Simulation summary

NNb (P6̄m2), Zn dissolved, chemical-potential range limited by precipitation of the pure elements or by vacancies forming spontaneously, without other compounds as competing phases by DFT-r2SCAN (remark: this method missed its lab check) -> equilibrium activation energy for diffusion by the Nb vacancy mechanism, relative to its most stable site (Nb-rich limit) 5.45 eV, equilibrium activation energy Q for diffusion via N vacancies in the Nb-rich limit, measured from its lowest-energy site 6.43 eV, equilibrium activation energy Q for diffusion via Nb vacancies in the N-rich limit, measured from its lowest-energy site 2.79 eV, equilibrium activation energy for diffusion by the N vacancy mechanism, relative to its most stable site (N-rich limit) 14.40 eV
NbSi₂ (P6₂22), Ru dissolved, chemical-potential range limited by precipitation of the pure elements or by vacancies forming spontaneously, without other compounds as competing phases by PBEsol on r2SCAN geometries (remark: the same calculation in r2SCAN missed its lab check; this route is in doubt) -> equilibrium activation energy for diffusion by the Nb vacancy mechanism, relative to its most stable site (Nb-rich limit) 8.65 eV, equilibrium activation energy Q for diffusion via Nb vacancies in the Si-rich limit, measured from its lowest-energy site 6.68 eV